At the RPBE//r2SCAN+rVV10 level, the etch step (*Si)2(*SiF)SiF + ClF(g) → (*Si)(*SiF)SiF2 + *SiCl (ClF breaking the Si-Si back bond) on silicon (100) surface in the 2×1 reconstruction with one fluorine atom at each end of every dimer (1.18 nm² surface cell) (remark: r2SCAN+rVV10 missed its lab check on barriers; a lower path may exist) shows an activation barrier (from the adsorbed state) of 0.47 eV, a transition-state energy (relative to the separated reactants) of 0.65 eV, a reverse barrier of 3.52 eV and an overall barrier (largest rise from any state to a later one) of 0.65 eV.

According to RPBE//r2SCAN+rVV10, the etch step (*O)SiF3 + CF4(g) → *OCF3 + SiF4(g) (CF4 breaking the last Si-O back bond; once the site has reacted with 2 HF) on α-cristobalite SiO2 cut along the (101) plane and hydroxylated to 4.9 Q³ Si–OH groups per nm² (1.63 nm² surface cell) (remark: r2SCAN+rVV10 missed its lab check on barriers) has an activation barrier (from the adsorbed state) of 3.66 eV, a transition-state energy (relative to the separated reactants) of 3.92 eV, a reverse barrier (from the adsorbed products) of 3.54 eV and an overall barrier (largest rise from any state to a later one, desorption included) of 3.92 eV.